- NpO5Pu (C2/c): r2SCAN abs(m_spin) on Np (SOC) 1.45 μB, abs(m_spin) on Pu (SOC) 2.51 μB, total spin magnetic moment with spin-orbit coupling 4.70 μB per formula unit
- TiCoPtIn (F-43m): r2SCAN abs(m_spin) on Co (SOC) 1.76 μB, abs(m_spin) on Pt (SOC) 0.16 μB, total spin magnetic moment with spin-orbit coupling 1.97 μB per formula unit
- CoPt6V2 (Fmmm): r2SCAN abs(m_spin) on V (SOC) 1.16 μB, abs(m_spin) on Co (SOC) 1.96 μB
- Bi2CuO6Pt (P2_1/c): r2SCAN abs(m_spin) on Cu (SOC) 0.59 μB
- Au2Ga2HfLa (P-6m2): r2SCAN abs(m_spin) on La (SOC) 0.17 μB, total spin magnetic moment with spin-orbit coupling 0.70 μB per formula unit
- CaIrO8Ti2 (Cmmm): r2SCAN abs(m_spin) on Ir (SOC) 0.78 μB
- F8Na2PuTh (I-4m2): r2SCAN abs(m_spin) on Pu (SOC) 4.91 μB, total spin magnetic moment with spin-orbit coupling 5.84 μB per formula unit
- O6SrUV (P312): r2SCAN+U abs(m_spin) on V (SOC) 0.78 μB, total spin magnetic moment with spin-orbit coupling 0.99 μB per formula unit
- Mn2Pd4GaSn (R-3m): r2SCAN abs(m_spin) on Mn (SOC) 4.11 μB, total spin magnetic moment with spin-orbit coupling 8.76 μB per formula unit
- Na3NpRh2S6 (C2/m): r2SCAN abs(m_spin) on Np (SOC) 3.16 μB
- Ni2SbY (P6_3/mmc): r2SCAN abs(m_spin) on Ni (SOC) 0.21 μB, total spin magnetic moment with spin-orbit coupling 0.38 μB per formula unit
- NpSe4Tl4 (C2/m): r2SCAN+rVV10 abs(m_spin) on Np (SOC) 2.90 μB, total spin magnetic moment with spin-orbit coupling 2.88 μB per formula unit
- Ag2Li3NpS6 (C2/m): r2SCAN abs(m_spin) on Np (SOC) 1.64 μB, abs(m_spin) on S (SOC) 0.14 μB
- Cs3PuNb2O8 (P-3m1): r2SCAN+U abs(m_spin) on Pu (SOC) 4.26 μB
- Fe3Ta2Zr (P4/mmm): r2SCAN abs(m_spin) on Zr (SOC) 0.29 μB, total spin magnetic moment with spin-orbit coupling 1.28 μB per formula unit
- AuGeV6 (Pm-3): r2SCAN abs(m_spin) on V (SOC) 1.09 μB
- NiO4PtTl (Imma): r2SCAN+U abs(m_spin) on Ni (SOC) 1.68 μB, total spin magnetic moment with spin-orbit coupling 1.36 μB per formula unit
- Am4CeN5 (R-3m): r2SCAN abs(m_spin) on Am (SOC) 5.42 μB
- O8Pt4Rb (R-3m): r2SCAN abs(m_spin) on Pt (SOC) 0.13 μB, total spin magnetic moment with spin-orbit coupling 0.99 μB per formula unit
- Ba3CuO9Ta2 (C2/m): r2SCAN abs(m_spin) on Cu (SOC) 0.71 μB
- FeLi2O6Pu (R3): r2SCAN+U abs(m_spin) on Fe (SOC) 3.91 μB, abs(m_spin) on Pu (SOC) 1.43 μB, total spin magnetic moment with spin-orbit coupling 5.94 μB per formula unit
- CoFeIn2Ir2Ti2 (P-4m2): r2SCAN abs(m_spin) on Fe (SOC) 2.56 μB, abs(m_spin) on Co (SOC) 1.59 μB
- AgAmBaS3 (C2/m): r2SCAN+rVV10 abs(m_spin) on Am (SOC) 5.66 μB, total spin magnetic moment with spin-orbit coupling 5.84 μB per formula unit
- CuNpPb2S5 (Cmc2_1): r2SCAN abs(m_spin) on Cu (SOC) 0.15 μB, abs(m_spin) on Np (SOC) 2.33 μB, total spin magnetic moment with spin-orbit coupling 1.88 μB per formula unit
- I7NpRb4 (C2/m): r2SCAN+U abs(m_spin) on Np (SOC) 3.73 μB, total spin magnetic moment with spin-orbit coupling 3.89 μB per formula unit
- TlNiSbS3 (P21/m): r2SCAN+rVV10 abs(m_spin) on Ni (SOC) 0.97 μB
- Br6CePu (C2/m): r2SCAN+rVV10 abs(m_spin) on Ce (SOC) 1.01 μB, abs(m_spin) on Pu (SOC) 4.63 μB, total spin magnetic moment with spin-orbit coupling 5.85 μB per formula unit
- Cu10ZnFe4Sn5S20 (I-42m): r2SCAN abs(m_spin) on Fe (SOC) 3.22 μB
- Cl4W (P-1): r2SCAN+U+rVV10 abs(m_spin) on W (SOC) 1.19 μB
- EuO6Sr2Te (P2_1/c): r2SCAN abs(m_spin) on Eu (SOC) 6.51 μB, total spin magnetic moment with spin-orbit coupling 6.97 μB per formula unit
- Ta4FeAl (P4/mcc): r2SCAN abs(m_spin) on Fe (SOC) 1.63 μB
- CsCmW2O8 (C2/c): r2SCAN size of the spin moment μ_S per curium atom with spin-orbit interaction included 6.27 μB